First-principles data

Ag2CuCoO4 in #10 / PBE0 / enthalpy of formation -0.60 eV/atom
Bi7GaSb8O32 in #5 / G0W0 with spin-orbit coupling / calculated Eg 4.28 eV
Mg16Sn15SiAs16P16 in #5 / HSEsol / magnetic moment per atom 0.00 μB/atom
Hf3Co2Au3 in P-62m, (11-20) surface / DFT (r2SCAN) / surface energy σ 1.90 J/m²
(001)-oriented WPd3 surface in #139 / DFT (r2SCAN) / E_vac − EF 4.13 eV
BiIn2Te4 in I4/m / hybrid DFT (HSE06) / calculated Eg 0.95 eV
Ti2ZnN in #63 / DFT (r2SCAN) / equilibrium crystal shape (ECS) elongation 1.01 / Wulff shape flatness 1.17 / percentage area of the main crystallographic form in the equilibrium habit 38.2 % / Wulff-averaged surface energy 1.89 J/m² / E_f of a 5 nm nanoparticle -0.979 eV/atom / sphericity of the Wulff shape 0.90
Hg3TiO2F6 in #166 / HSE06+D3 / calculated direct gap Eg^dir 2.71 eV / calculated band-gap energy (incl. SOC) 2.60 eV / D_calc 7.64 g/cm3 / signed distance to the hull of all other phases (positive above) 13 meV/atom